DFT results

[r2SCAN on HSE06 geometries] α-quartz SiO2 (P3221), B on Si's site next to Ge on Si's site, charge +1, spin 1, about C1 symmetry, nucleus: Ge with 4 O at 1.71 to 1.79 Å, part of the defect, 3.55 Å from the atom with the most spin (remark: HSE06, which gave the structure, may spread the hole too far): quadrupole coupling eQVzz/h of ⁷³Ge = -31.0 MHz, net spin on the atom (in its Voronoi cell) = -0.001 electrons
[r2SCAN on HSE06 geometries] rutile GeO2 (P42/mnm), vacancy of Ge, charge -3, spin 1/2, about C1 symmetry, nucleus: Ge with 6 O at 1.76 to 1.98 Å, 4.33 Å from the atom with the most spin: quadrupole coupling eQVzz/h of ⁷³Ge = 23.5 MHz, net spin on the atom (in its Voronoi cell) = -0.001 electrons
[r2SCAN on HSE06 geometries] wurtzite AlN (P63mc), Ge on N's site, charge +1, spin 1, about Cs symmetry, nucleus: Ge with 4 Al at 2.28 to 2.42 Å, part of the defect and with the most spin: quadrupole coupling eQVzz/h of ⁷³Ge = 139 MHz, net spin on the atom (in its Voronoi cell) = 0.915 electrons
[PBEsol on HSE06 geometries] alpha-aluminum oxide, germanium–vacancy defect pair (GeAl–VO), charge -2, spin 1/2, about C1 symmetry, nucleus: Ge with 2 O at 2.13 to 2.41 Å and 2 Al at 2.34 to 2.36 Å, part of the defect and with the most spin (remark: the sign means little, as η is near 1): quadrupole coupling eQVzz/h of ⁷³Ge = 198 MHz
[PBEsol on HSE06 geometries] beta-silicon nitride (P6₃/m), germanium–vacancy defect pair (GeSi–VSi), charge -1, spin 1/2, about C1 symmetry, nucleus: Ge with 4 N at 1.80 to 1.87 Å, part of the defect, 3.73 Å from the atom with the most spin: quadrupole coupling eQVzz/h of ⁷³Ge = -39.8 MHz, net spin on the atom (in its Voronoi cell) = 0.000 electrons
[HSE] 4H-SiC (P63mc), Ge on Si's site next to a vacancy of C, 4H polytype, charge +1, spin 1/2, on the hexagonal site of Si and the quasi-cubic site of C, about Cs symmetry, nucleus: Ge with 3 C at 1.95 to 2.01 Å, part of the defect, 3.12 Å from the atom with the most spin: quadrupole coupling eQVzz/h of ⁷³Ge = -44.5 MHz, field-gradient asymmetry η = 0.51, net spin on the atom (in its Voronoi cell) = 0.145 electrons, net s spin on the atom (in its PAW sphere) = 0.025 electrons, net p spin on the atom (in its PAW sphere) = 0.062 electrons, net d spin on the atom (in its PAW sphere) = 0.006 electrons
[PBEsol on HSE06 geometries] gallium(III) nitride, germanium–vacancy defect pair (GeGa–VGa), charge +1, spin 3/2, about C1 symmetry, nucleus: Ge with 4 N at 1.81 to 1.90 Å, part of the defect, 5.13 Å from the atom with the most spin (remark: the ground state is unsure): quadrupole coupling eQVzz/h of ⁷³Ge = 26.8 MHz, net spin on the atom (in its Voronoi cell) = 0.000 electrons
[PBEsol on HSE06 geometries] bixbyite In2O3 (Ia-3), Ge on In's site next to N on O's site, charge +3, spin 1/2, on the In site with 6 O at a mean 2.19 Å, about C1 symmetry, nucleus: Ge with 4 O at 1.84 to 1.93 Å and 1 N at 1.87 Å, part of the defect, 1.87 Å from the atom with the most spin: quadrupole coupling eQVzz/h of ⁷³Ge = -15.4 MHz, net spin on the atom (in its Voronoi cell) = -0.001 electrons
[DD-PBE0 on HSE06 geometries] HZO (Pc), germanium incorporated on the hafnium sublattice (GeHf), polar orthorhombic phase, Hf and Zr in alternate (001) planes, charge +1, spin 1/2, about C1 symmetry, nucleus: Ge with 6 O at 1.89 to 1.98 Å, part of the defect, 1.89 Å from the atom with the most spin: quadrupole coupling eQVzz/h of ⁷³Ge = -15.6 MHz, net spin on the atom (in its Voronoi cell) = -0.012 electrons